Calculated properties

Formula	Space group	System	Theory	Result	experiment
Y2ScInO6	No. 148	-	B1WC	photon energy at which the absorption coefficient reaches 10 μm⁻¹ 6.183 eV; reflectivity at 589 nm 10.79 %; n(589 nm) 1.978; k (589 nm) 0.000; n(193 nm) 2.966; k (193 nm) 0.386	-
ZnGa2O4	No. 63	-	DFT (r2SCAN)	photon energy at which the absorption coefficient reaches 10 μm⁻¹ 4.298 eV; reflectivity at 589 nm 12.33 %; n(589 nm) 2.082; k (589 nm) 0.000; n(193 nm) 2.356; k (193 nm) 0.403	ZnGa2O4 (spinel, Fd-3m): refractive index = 2.074 (single crystal, at 300 nm, ellipsometry)
Rb2InBiI6	No. 225	-	DFT (PBEsol)	photon energy at which the absorption coefficient reaches 10 μm⁻¹ 1.055 eV; reflectivity at 589 nm 38.15 %; n(589 nm) 1.871; k (589 nm) 1.964; n(193 nm) 1.772; k (193 nm) 1.707	-
HfSn2S4Se2	P-3m1	-	rev-vdW-DF2	photon energy at which the absorption coefficient reaches 10 μm⁻¹ 1.885 eV; reflectivity at 589 nm 36.55 %; n(589 nm) 3.891; k (589 nm) 0.777; n(193 nm) 1.643; k (193 nm) 2.385	-
chalcopyrite MgSiAs2	I-42d	-4.5% biaxial strain in the (100) plane, other dimensions held	DFT (PBEsol)	photon energy at which the absorption coefficient reaches 10 μm⁻¹ 2.340 eV; reflectivity at 589 nm 36.72 %; n(589 nm) 4.073; k (589 nm) 0.100; n(193 nm) 1.473; k (193 nm) 2.528	-
Ga4AlP5	No. 119	-	hybrid DFT (HSE06)	photon energy at which the absorption coefficient reaches 10 μm⁻¹ 3.501 eV; reflectivity at 589 nm 26.72 %; n(589 nm) 3.140; k (589 nm) 0.000; k (193 nm) 2.939	-
NaK3ZrSe2S2	No. 35	-	hybrid DFT (HSE06)	photon energy at which the absorption coefficient reaches 10 μm⁻¹ 3.990 eV; reflectivity at 589 nm 6.943 %; n(589 nm) 1.716; k (589 nm) 0.000; n(193 nm) 1.423; k (193 nm) 0.948	-
Rb2KCu3As2	R-3m	-	DFT (r2SCAN)	photon energy at which the absorption coefficient reaches 10 μm⁻¹ 2.014 eV; reflectivity at 589 nm 34.72 %; n(589 nm) 3.683; k (589 nm) 0.798; n(193 nm) 1.271; k (193 nm) 1.407	-
K2Hf2O5	C2/m	-	B3LYP	photon energy at which the absorption coefficient reaches 10 μm⁻¹ 7.136 eV; reflectivity at 589 nm 6.882 %; n(589 nm) 1.711; k (589 nm) 0.000; n(193 nm) 2.049; k (193 nm) 0.021	-
AgSnTlS3	No. 63	+1.6% biaxial strain in the (001) plane	DFT (r2SCAN)	photon energy at which the absorption coefficient reaches 10 μm⁻¹ 1.752 eV; reflectivity at 589 nm 34.96 %; n(589 nm) 3.809; n(193 nm) 1.429; k (193 nm) 1.593	-
Mg3OSe2	No. 71	-	DFT (PBEsol)	photon energy at which the absorption coefficient reaches 10 μm⁻¹ 3.569 eV; reflectivity at 589 nm 21.54 %; n(589 nm) 2.731; k (589 nm) 0.050; n(193 nm) 2.411; k (193 nm) 2.283	-
chalcopyrite AgAlSe2	-	+1% uniaxial strain along [001], other dimensions held	DFT (PBEsol)	photon energy at which the absorption coefficient reaches 10 μm⁻¹ 2.626 eV; reflectivity at 589 nm 26.27 %; n(589 nm) 3.084; k (589 nm) 0.229; n(193 nm) 2.003; k (193 nm) 2.069	unstrained AgAlSe2 (chalcopyrite, I-42d): refractive index = 2.47
Al5InSb2As4	No. 156	-	hybrid DFT (HSE06)	photon energy at which the absorption coefficient reaches 10 μm⁻¹ 2.800 eV; reflectivity at 589 nm 30.20 %; n(589 nm) 3.437; k (589 nm) 0.088; n(193 nm) 1.312; k (193 nm) 2.738	-
Bi2S3	No. 11	-	hybrid DFT (HSE06)	photon energy at which the absorption coefficient reaches 10 μm⁻¹ 2.458 eV; reflectivity at 589 nm 34.80 %; n(589 nm) 3.876; k (589 nm) 0.064; n(193 nm) 0.973; k (193 nm) 1.733	-
Cs2TlPO4	No. 44	-	MGGAC	photon energy at which the absorption coefficient reaches 10 μm⁻¹ 4.401 eV; reflectivity at 589 nm 7.999 %; n(589 nm) 1.789; k (589 nm) 0.000; n(193 nm) 1.679; k (193 nm) 1.059	-
Cr2MoS2Se4	No. 156	-	r2SCAN+rVV10	photon energy at which the absorption coefficient reaches 10 μm⁻¹ 1.353 eV; reflectivity at 589 nm 39.54 %; n(589 nm) 4.002; k (589 nm) 1.207; n(193 nm) 1.415; k (193 nm) 1.779	-
AuAlSnSe4	I-4	-	EV93	photon energy at which the absorption coefficient reaches 10 μm⁻¹ 1.732 eV; reflectivity at 589 nm 24.50 %; n(589 nm) 2.636; k (589 nm) 0.864; n(193 nm) 2.163; k (193 nm) 1.736	-
Ti4O4TeS3	No. 107	-	HSE06+D3(BJ)	photon energy at which the absorption coefficient reaches 10 μm⁻¹ 1.610 eV; reflectivity at 589 nm 38.84 %; n(589 nm) 3.992; k (589 nm) 1.089; n(193 nm) 1.296; k (193 nm) 1.926	-
Rb2Ga2As2O	No. 12	-	revM11	photon energy at which the absorption coefficient reaches 10 μm⁻¹ 6.419 eV; reflectivity at 589 nm 11.61 %; n(589 nm) 2.034; k (589 nm) 0.000; n(193 nm) 2.763; k (193 nm) 0.147	-
BeMnS2	No. 122	at 4.5 GPa	DFT (r2SCAN)	photon energy at which the absorption coefficient reaches 10 μm⁻¹ 2.926 eV; reflectivity at 589 nm 21.34 %; n(589 nm) 2.717; k (589 nm) 0.000; n(193 nm) 2.441; k (193 nm) 1.377	-
BeHgCdS3	Imm2	-	DFT (r2SCAN)	photon energy at which the absorption coefficient reaches 10 μm⁻¹ 2.622 eV; reflectivity at 589 nm 22.53 %; n(589 nm) 2.794; k (589 nm) 0.178; n(193 nm) 2.741; k (193 nm) 1.196	-
Ge2TeS3	C2	+0.5% uniaxial strain along [010]	HSEsol	photon energy at which the absorption coefficient reaches 10 μm⁻¹ 3.101 eV; reflectivity at 589 nm 21.09 %; n(589 nm) 2.699; k (589 nm) 0.000; n(193 nm) 2.027; k (193 nm) 1.857	-
BaLi4Sb2	R-3m	+6.75% shear strain between [0001] and [11-20]	mBJ	photon energy at which the absorption coefficient reaches 10 μm⁻¹ 2.017 eV; reflectivity at 589 nm 35.29 %; n(589 nm) 3.784; k (589 nm) 0.709; n(193 nm) 0.875; k (193 nm) 1.821	-
Cs2PdCdBr6	No. 139	-	hybrid DFT (HSE06)	photon energy at which the absorption coefficient reaches 10 μm⁻¹ 2.646 eV; n(589 nm) 2.150; k (589 nm) 0.000; n(193 nm) 2.006; k (193 nm) 0.206	-